Computed values

tetragonal Ir2NbTiCa (#119), Hf atom occupying a Ca lattice site, 1/5 substitution by HSE12s -> density of states within about 0.4 eV of the Fermi level 0.515 states/eV per atom
monoclinic YMg2Si2 (#10), Sn atom occupying a Si lattice site, 1/12 substitution by DFT (PBEsol) -> density of states within about 0.4 eV of the Fermi level 0.350 states/eV per atom
cubic GaPdY2 (#225), neutral Pd-site vacancy, supercell of 32 atoms by mBEEF -> density of states within about 0.4 eV of the Fermi level 0.584 states/eV per atom
triclinic InLa4Cl5 (#2) by DFT (PBEsol) -> density of states within about 0.4 eV of the Fermi level 0.534 states/eV per atom
monoclinic NiCo7SiGe3 (#6), Al atom occupying a Ge lattice site (site 3 of 3), 1/6 substitution by DFT (PBEsol) -> density of states within about 0.4 eV of the Fermi level 1.031 states/eV per atom, spin polarisation near the Fermi level -14.44 %, net spin moment of the cell 5.173 μB, largest spin moment on one atom 0.530 μB
orthorhombic GaFe8 (#71) by hybrid DFT (HSE06) -> density of states within about 0.4 eV of the Fermi level 0.344 states/eV per atom, spin polarisation near the Fermi level -35.98 %, largest spin moment on one atom 2.915 μB
hexagonal Rh3W (#194) by AM05 -> density of states within about 0.4 eV of the Fermi level 0.716 states/eV per atom
trigonal TaTiN (#156), Zr atom occupying a Ti lattice site, 11.1% Zr doping by hybrid DFT (HSE06) -> density of states within about 0.4 eV of the Fermi level 0.205 states/eV per atom
orthorhombic Cu2Sr3Ge3 (#63) by hybrid DFT (HSE06) -> density of states within about 0.4 eV of the Fermi level 0.405 states/eV per atom
hexagonal AlNbZrC (#187), neutral C-site vacancy, supercell of 32 atoms by DFT (r2SCAN) -> density of states within about 0.4 eV of the Fermi level 0.461 states/eV per atom
trigonal CuNiBa6 (#163), Au atom occupying a Ni lattice site, 1/4 substitution by TM -> density of states within about 0.4 eV of the Fermi level 1.062 states/eV per atom
tetragonal Cu2PdY3 (#123), neutral Y-site vacancy (next to 4 Cu and 4 Pd), supercell of 24 atoms by r2SCAN+SOC -> density of states within about 0.4 eV of the Fermi level 0.679 states/eV per atom
monoclinic HfZnLaAs3 (#11), neutral Zn self-interstitial, supercell of 24 atoms by AM05 -> density of states within about 0.4 eV of the Fermi level 0.255 states/eV per atom
Sr3Cu4As4 (P-3m1), neutral Sr vacancy (site 2 of 2), 33-atom cell by optB86b-vdW -> density of states within about 0.4 eV of the Fermi level 0.414 states/eV per atom
ScPd2In2 (P-3m1), neutral Pd-on-Sc antisite, 30-atom cell by DFT (PBEsol) -> density of states within about 0.4 eV of the Fermi level 0.401 states/eV per atom
trigonal In3AuCa3Ge2 (#157), neutral H interstitial, supercell of 27 atoms by hybrid DFT (HSE06) -> density of states within about 0.4 eV of the Fermi level 0.184 states/eV per atom